Simulation summary

Within HSE06 on r2SCAN geometries, an O atom (bonded to 2 In and 1 Ga; 2.35 Å from the defect) at interstitial H (charge -1; as a hydroxyl; nearest metals In at 2.6 Å, In at 2.6 Å, Ga at 2.7 Å, Zn at 2.8 Å and In at 3.1 Å) in amorphous In-Ga-Zn oxide (In:Ga:Zn = 3:1:2) (remark: such values missed their lab check; a learned potential made the glass; it may ionize in a larger cell; metals trap two of the electrons, and in HSE06 such forms are almost never as stable as charge +1) is found to have an electric quadrupole coupling constant C_Q of the O-17 nucleus of 5.07 MHz.
Within HSE06 on r2SCAN geometries, an O atom (neighbours Ga at 1.82 Å (which has 4 O), Zn at 1.95 Å (4 O), In at 2.02 Å (6 O), In at 2.61 Å (6 O); 3.82 Å from the defect) at an O vacancy (charge +2; the missing O was bonded to 1 In, 1 Ga and 1 Zn; nearest metals Zn at 2.3 Å, In at 3.3 Å, Ga at 3.3 Å and In at 3.6 Å) in low-density a-InGaZnO4 model with ρ = 4.75 g·cm⁻³ (remark: such values missed their lab check; a learned potential made the glass; the sign means little, as η is near 1) is found to have an electric quadrupole coupling constant C_Q of the O-17 nucleus of 4.03 MHz and an asymmetry parameter of the nuclear quadrupole interaction of 0.98.
An O atom (bonded to 4 In; to 3 In without the defect; 3.52 Å from the defect) at an O vacancy (charge 0; the missing O was bonded to 3 In; nearest metals In at 1.7 Å, In at 2.1 Å, In at 2.1 Å, In at 3.1 Å and In at 3.6 Å) in amorphous mixed oxide of indium, gallium and zinc in the atomic proportions 10:1:1 was studied in LAK on r2SCAN geometries (remark: such values missed their lab check; a learned potential made the glass), where its electric quadrupole coupling constant C_Q of the O-17 nucleus equals 3.07 MHz.
An O atom (bonded to 1 In, 1 Ga and 1 Zn; 1.72 Å from the defect) at interstitial H (charge -1; as a hydroxyl; nearest metals Zn at 2.4 Å, Zn at 2.6 Å, Zn at 2.6 Å, Ga at 2.7 Å and In at 2.7 Å) in amorphous mixed oxide of indium, gallium and zinc in the atomic proportions 1:1:4 was studied in HSE06 on r2SCAN geometries (remark: such values missed their lab check; a learned potential made the glass; the structure isn't a minimum in HSE06; it may ionize in a larger cell; metals trap two of the electrons, and in HSE06 such forms are almost never as stable as charge +1), where its electric quadrupole coupling constant C_Q of the O-17 nucleus equals 4.67 MHz.
An O atom (bonded to 3 In at 2.09 to 2.23 Å) in amorphous In2O3 (a-In2O3) (pristine, quenched model 1) was studied in LAK on r2SCAN geometries (remark: such values missed their lab check; a learned potential made the glass), where its electric quadrupole coupling constant C_Q of the O-17 nucleus equals 2.11 MHz.
Within r²SCAN, an O atom (bonded to 2 In, 1 Ga and 1 Zn at 1.88 to 2.43 Å) in amorphous mixed oxide of indium, gallium and zinc in the atomic proportions 4:2:3 (pristine, quenched model 2) (remark: such values missed their lab check; a learned potential made the glass; the sign means little, as η is near 1) is found to have an electric quadrupole coupling constant C_Q of the O-17 nucleus of 1.66 MHz and an asymmetry parameter of the nuclear quadrupole interaction of 0.95.
An O atom (bonded to 4 In at 2.17 to 2.25 Å) in amorphous In-Ga mixed oxide with a molar In-to-Ga ratio of 3:1 (pristine, quenched model 4) was studied in r2SCAN with semicore states (remark: such values missed their lab check; a learned potential made the glass), where its electric quadrupole coupling constant C_Q of the O-17 nucleus equals 2.17 MHz.
An O atom (neighbours Ga at 1.87 Å (which has 4 O), Zn at 2.00 Å (5 O), Zn at 2.00 Å (3 O), Ga at 2.33 Å (5 O); H at 2.22 Å; 2.22 Å from the defect) at an O vacancy holding one H (charge -1; as H on metal; the missing O was bonded to 2 Ga and 1 Zn; nearest metals Ga at 1.3 Å, Ga at 2.0 Å, Zn at 2.1 Å, Ga at 3.1 Å and Ga at 3.3 Å) in amorphous Ga-Zn oxide (Ga:Zn = 2:1) was studied in HSE06 on r2SCAN geometries (remark: such values missed their lab check; a learned potential made the glass; metals trap two of the electrons, and in HSE06 such forms are almost never as stable as charge +1), where its electric quadrupole coupling constant C_Q of the O-17 nucleus equals 4.77 MHz and its asymmetry parameter of the nuclear quadrupole interaction equals 0.52.
Within LAK on r2SCAN geometries, an O atom (bonded to 1 In and 2 Ga at 1.83 to 2.25 Å) in amorphous mixed oxide of indium, gallium and zinc in the atomic proportions 1:3:2 (pristine, quenched model 3) (remark: such values missed their lab check; a learned potential made the glass) is found to have an electric quadrupole coupling constant C_Q of the O-17 nucleus of -3.92 MHz.
Within HSE06 on r2SCAN geometries, an O atom (bonded to 3 In and 1 Zn; 3.97 Å from the defect) at interstitial H (charge -1; as a hydroxyl; nearest metals Ga at 2.4 Å, Zn at 2.5 Å, Zn at 2.5 Å, In at 2.5 Å and Zn at 2.6 Å) in amorphous mixed oxide of indium, gallium and zinc in the atomic proportions 2:1:3 (remark: such values missed their lab check; a learned potential made the glass; it may ionize in a larger cell; metals trap two of the electrons, and in HSE06 such forms are almost never as stable as charge +1; includes a lasting rearrangement of the glass) is found to have an electric quadrupole coupling constant C_Q of the O-17 nucleus of 2.02 MHz.
Within r²SCAN, an O atom (bonded to 2 In and 1 Ga at 1.83 to 2.24 Å) in amorphous mixed oxide of indium, gallium and zinc in the atomic proportions 5:1:3 (pristine, quenched model 3) (remark: such values missed their lab check; a learned potential made the glass) is found to have an electric quadrupole coupling constant C_Q of the O-17 nucleus of 3.52 MHz and an asymmetry parameter of the nuclear quadrupole interaction of 0.11.
An O atom (bonded to 2 Ga and 1 Zn at 1.83 to 2.03 Å) in amorphous Ga-Zn mixed oxide with a molar Ga-to-Zn ratio of 1:1 (pristine, quenched model 2) was studied in HSE06 on r2SCAN geometries (remark: such values missed their lab check; a learned potential made the glass; the sign means little, as η is near 1), where its electric quadrupole coupling constant C_Q of the O-17 nucleus equals 4.81 MHz.